Computed values

compound, space group, system, theory, remark, isotropic ³³S hyperfine coupling a [MHz], axial ³³S hyperfine coupling b (A∥ = a + 2b) [MHz]
diamond cubic silicon, -, "pair made of a S substitutional and an Au substitutional, charge +1, spin 1, about C3v symmetry, nucleus: S with 3 Si at 2.32 Å and 1 Au at 2.71 Å, part of the defect, 2.71 Å from the atom with the most spin", r2SCAN on HSE06 geometries, the ground state is unsure; the isotropic part lacks core polarization, -0.74, -0.42
monoclinic HfO2, P21/c, "S on O's site next to interstitial Cu, charge +2, spin 1/2, on the O site with 3 Hf at a mean 2.08 Å, about C1 symmetry, nucleus: S with 1 Cu at 2.25 Å and 3 Hf at 2.40 to 2.49 Å, part of the defect, 2.25 Å from the atom with the most spin", HSE, the isotropic part lacks core polarization, 6.73, 15.7
monoclinic gallium oxide, -, "S replacing O, charge +1, spin 1/2, on the O site with 3 Ga at a mean 1.91 Å, about C1 symmetry, nucleus: S with 3 Ga at 2.22 to 2.46 Å and 1 O at 2.54 Å, part of the defect and with the most spin", DD-PBE0 on HSE06 geometries, this charge is never the stable one; the isotropic part lacks core polarization, 67.0, 59.5
diamond-cubic germanium, No. 227, "pair made of a S substitutional and an Al substitutional, at the measured lattice, charge 0, spin 1/2, about C3v symmetry, nucleus: S with 1 Al at 2.41 Å and 3 Ge at 2.51 to 2.52 Å, part of the defect, 2.51 Å from the atom with the most spin", r2SCAN on HSE06 geometries, the cell is far too small for this state; sensitive to the k-mesh; the isotropic part lacks core polarization, 248, 4.67
4H-SiC, P63mc, "S on C's site next to interstitial F, 4H polytype, charge 0, spin 1/2, on the hexagonal site of C, about Cs symmetry, nucleus: S with 4 Si at 2.16 to 2.25 Å and 1 F at 2.26 Å, part of the defect, 2.16 Å from the atom with the most spin", HSE, probably depends on the cell's size; the isotropic part lacks core polarization, 53.3, 2.00
wurtzite aluminum nitride, -, "pair made of a vacancy on the Al sublattice and S replacing N, charge 0, spin 1, about Cs symmetry, nucleus: S with 3 Al at 2.25 Å, part of the defect, 2.98 Å from the atom with the most spin", HSE, the isotropic part lacks core polarization, 26.7, 3.17